Simulation summary

Calculations on LaY7Ta24N48 (space group Cm) with r2SCANh yield a volume of 11.4 Å³/atom. Calculations on ErNbSi (space group P4/nmm) with DFT (r2SCAN) yield a bulk modulus of 113 GPa. Calculations on Ir3Te8 (space group R-3) with r2SCAN+rVV10 yield a bulk modulus of 80 GPa. With DFT (r2SCAN), we obtain for ScMg2Cu (space group I4/mmm) a density of 3.34 g/cm³, an energy above competing phases of 17 meV/atom, a cohesive energy of 2.96 eV/atom and a states at Fermi level of 0.70 per eV per atom. With DFT (r2SCAN), we obtain for the (0001) face of Li3Ga2 (space group R-3m) a work function of 2.85 eV. Calculations on Ba(BrO3)2 (space group C2/c) with HSE06 with spin-orbit coupling where it matters, at 300 K yield a density-of-states mass of the electrons in HSE06 of 3.35 mₑ. With DFT (r2SCAN), we obtain for ScTi2Co3 (space group P4/mmm) a net magnetic moment of 0.34 μB/atom. With DFT (r2SCAN), we obtain for the (111) face of Mg4Ag3Al (space group Im-3m) a surface energy of 1.02 J/m2.